Calculated properties

r2SCAN+rVV10 gives a sheet of Sn3Ge5S4Se4 (space group Pm) (2 layers) (remark: doubtful) an electron affinity of 4.36 eV.

optB88-vdW predicts that a 2D sheet of aluminium trichloride (space group C2/m) (layer number N = 1) has an electron affinity of 2.69 eV.

PBEsol gives a (100)-oriented magnesium metasilicate surface (space group C2/m) (slab thickness = 15.5 Å) an electron affinity of 3.29 eV.

LDA gives a (110)-oriented rutile titanium(IV) oxide surface (space group P42/mnm) (slab thickness = 6.5 Å) an electron affinity of 5.50 eV. As measured, TiO2 (rutile, P42/mnm) has an electron affinity of 3.9 eV (approximate).

SCAN gives a (11-20)-oriented CuPt-ordered GaP0.5As0.5 surface (space group R3m) (slab thickness = 7.8 Å) an electron affinity of 4.07 eV.

HSE06@PBE predicts that a 2D sheet of ordered Sn0.75Ge0.25SSe (space group P3m1) (layer number N = 1) (remark: doubtful) has an electron affinity of 5.47 eV.

LDA gives a (100)-oriented ordered Sn0.5Si0.5O2 surface (space group P-421m) (slab thickness = 9.1 Å) an electron affinity of 5.93 eV.

LDA predicts that the (001) surface of ScInN2 (space group I41/amd) (6.8 Å film) has an electron affinity of 4.01 eV.

BLYP+D3 predicts that a 2D sheet of ordered InSe0.5S0.5 (space group R3m) (4 monolayers) (remark: doubtful) has an electron affinity of 5.11 eV.

PBE predicts that a (110)-oriented Pt3NiS4 surface (space group Pmmm) (slab thickness = 9.0 Å) has an electron affinity of 5.13 eV.

HSE06@PBE gives a 2D sheet of ordered Mo0.5W0.5Se2 (space group C2/m) (layer number N = 1) an electron affinity of 3.28 eV.

LAK predicts that a (100)-oriented Ag2GeS3 surface (space group Cmc21) (slab thickness = 11.7 Å) has an electron affinity of 4.16 eV.

PBE predicts that a thin (001)-oriented layer of KO4Cl (thickness ≈ 7 Å, Se substituted for the outermost O) has an electron affinity of 4.58 eV.

TPSS gives a (110)-oriented rock-salt rubidium hydride surface (slab thickness = 16.8 Å) an electron affinity of 0.72 eV.

AM05 gives a (11-20)-oriented ScZn2Te3H surface (space group P-6m2) (slab thickness = 5.8 Å) an electron affinity of 4.37 eV.

PBE gives the (001) surface of La2CdSnO6 (space group P21/c) (12.0 Å film) an electron affinity of 3.41 eV.

HSE06@PBE predicts that a (11-20) film of RbSrCO3F (about 8 Å thick, with S for the outermost O) has an electron affinity of 1.89 eV.

r2SCAN predicts that a (11-20)-oriented Ge5Si2C surface (space group P3m1) (slab thickness = 7.5 Å) has an electron affinity of 4.53 eV.

PBE0@PBE gives a sheet of SnSSe (space group P-3m1) (3 layers) (remark: doubtful) an electron affinity of 4.94 eV.

r2SCAN predicts that the (001) surface plane of sodium rhenate(VII) (space group I41/a) (slab thickness = 11.5 Å) has an electron affinity of 4.59 eV.

PBEsol gives a (110)-oriented rock-salt yttrium(III) nitride surface (slab thickness = 3.4 Å) an electron affinity of 1.86 eV.

PBE predicts that a sheet of Mo2Se3Te (remark: doubtful) has an electron affinity of 3.64 eV.

vdW-DF-cx predicts that a (100)-oriented ordered Si0.5Ge0.5 surface (space group Pmma) (7.9 Å film with H-terminated surfaces) has an electron affinity of 3.28 eV.

PBE+D3(BJ) gives a 2D sheet of ordered Hf0.5Zr0.5S2 (space group C2/m) (2 monolayers) an electron affinity of 5.31 eV.

HSE06 gives a 2D sheet of SnSb2Te4 (space group R-3m) (layer number N = 1) an electron affinity of 4.23 eV.

PBE predicts that a (11-20)-oriented InGaAlSb3 surface (space group P3m1) (slab thickness = 9.0 Å) has an electron affinity of 3.92 eV.

LDA predicts that the (100) surface of Al2PAs (space group Pmn21) (9.9 Å film) has an electron affinity of 4.88 eV.

HSE06 predicts that the (100) surface of Pb5Se3Te2 (space group C2/m) (19.4 Å film) has an electron affinity of 4.00 eV.

PBEsol gives a (110)-oriented cubic aluminium antimonide surface (slab thickness = 4.4 Å) an electron affinity of 3.81 eV. As measured, it has an electron affinity of 3.65 eV (single crystal, (110) face, photoelectric threshold minus gap).

optB86b-vdW predicts that a thin (11-20)-oriented layer of lithium gallium ditelluride (≈11-Å-thick layer with the outermost Te substituted by Se, indices in the ordered crystal's lattice basis) has an electron affinity of 4.66 eV.

SCAN predicts that a (010)-oriented ordered GaAs0.6Sb0.4 surface (space group Cm) (slab thickness = 8.4 Å) has an electron affinity of 3.97 eV.

HSE06@PBE predicts that a 2D sheet of MoSeTe (space group R3m) (3 monolayers) (remark: doubtful) has an electron affinity of 4.71 eV.